Simulation summary

Crystal, Space group, Case, Functional, Remark, Result
monoclinic Cd2Hg3STe4, "Cm, #8", -, r2SCAN+D3(BJ)-ATM, -, calculated gap between filled and empty levels 0.000 eV
tetragonal SrInBi2, "P4/mmm, #123", "Sr_{i}[0], pure-element reservoirs, 32-atom supercell", PBEsol, -, formation energy -0.14 eV
tetragonal LaFeSi3, "I4mm, #107", "(100) facet, 6.2 Å thick", r²SCAN, "doubtful: the cells may be in different spin or electronic states, so their differences needn't come from the stated change", surface energy 1.37 J/m2
2H-AgAlO2, -, "As_{Al}, 25% As substitution", HSE06, -, lattice constant a 2.948 Å; lattice constant c 12.47 Å; mean distance from the doped site to its 6 nearest neighbours 2.110 Å; change in volume per atom 6.311 %
rhombohedral BaRh2Sb, "R-3m, #166", "Pb_{Sb}, 1 of 8 replaced", r2SCAN+rVV10, -, substitution energy 1.23 eV
RhCo8S8, I4/mmm, "Sn substituting for Co, 1 in 16", r²SCAN, -, substitution energy 3.34 eV
Ti2Pt3Ni3, Pmmm, -, r²SCAN, -, density of states within about 0.4 eV of the Fermi level 0.520 states/eV per atom
cubic Pd7Au, "Fm-3m, #225", -, LDA, -, density of states within about 0.4 eV of the Fermi level 1.580 states/eV per atom
Sb3AsS6, P21/m, "sheet, 1 layer", r2SCAN+D3(BJ), doubtful: it includes the strain energy of another functional's geometry, formation energy -0.21 eV/atom
trigonal CsK2Br3, "P-3m1, #164", -, r2SCAN+rVV10, -, hole mass (harmonic mean over directions) 1.568 m_e
Zr3Pt3ZnAl2, -, "slab model of the (010) surface, approximately 12 Å in thickness, {10-10}-oriented in the parent hexagonal frame, palladium in place of the outermost platinum", HISS+SOC, -, calculated band gap 0.00 eV
tetragonal NaLi2CrO4, "I-42m, #121", "(100) facet, 10.0 Å thick", HSE06, -, magnetic moment 0.12 μB/atom